{"compound": "rearranged amorphous InGaZnO4 with OH, then modified by adding 3.4 HF per nm²", "system": "recoil ejection of Zn from the surface, kick along the outward normal to the Zn atom, which has 3 Zn-O and 1 Zn-F bonds to the surface and lies 1.29 Å below the highest atom, 1.16 nm² cell at 0 K, one trajectory after a recoil of 10.38 eV, the departing fragment being the kicked atoms with any ligands that hung on them, less any that have broken away", "method": "r2SCAN molecular dynamics", "remark": "may be off, as the trajectory didn't conserve energy well; a learned potential made the glass", "force pulling the departing fragment back (at 194.8 fs) [eV/Å]": -2.81, "force pulling the departing fragment back (at 221.8 fs) [eV/Å]": 2.56, "force pulling the departing fragment back (at 251.83 fs) [eV/Å]": -0.60, "force pulling the departing fragment back (at 285.1 fs) [eV/Å]": 2.04}
{"compound": "(2×1)-reconstructed Si(100) surface with one H per dimer atom, of which 1.7 per nm² are then replaced with Br", "system": "recoil ejection of SiBr from the surface, kick along the outward normal to the group SiBr as a whole, which has 3 Si-Si bonds to the surface and whose Si lies 2.08 Å below the highest atom, 1.18 nm² cell at 0 K, one trajectory after a recoil of 19.06 eV, the departing fragment being the kicked atoms with any ligands that hung on them, less any that have broken away", "method": "r2SCAN molecular dynamics", "force pulling the departing fragment back (at 9.02 fs) [eV/Å]": 3.37, "force pulling the departing fragment back (at 18.4 fs) [eV/Å]": 4.54, "force pulling the departing fragment back (at 28.02 fs) [eV/Å]": 3.91, "force pulling the departing fragment back (at 37.97 fs) [eV/Å]": 2.72, "force pulling the departing fragment back (at 50.03 fs) [eV/Å]": 1.76, "force pulling the departing fragment back (at 60.82 fs) [eV/Å]": 1.80}